Calculated properties

Compound  Space group  Case  Theory  Remark  Result
GaF3(s)  R-3c  etch reaction GaF3(s) + Htfac(g) → GaF2(tfac)(g) + HF(g) (tfac = trifluoroacetylacetonate)  rev-vdW-DF2//r2SCAN+rVV10  only r2SCAN+rVV10 has a lab check's verdict  net reaction energy per atom removed 1.46 eV
SiH4* → SiH3* + H* on acac-precovered Ru(10-15) (1.8 acac/nm²)  -  1.69 nm² cell, acac: acetylacetonate  r2SCAN+rVV10//rev-vdW-DF2  the same calculation in rev-vdW-DF2 missed its lab check on clean surfaces' barriers; an adsorbed state may be short-lived; it may split as it lands  forward activation barrier from the adsorbed reactant 0.01 eV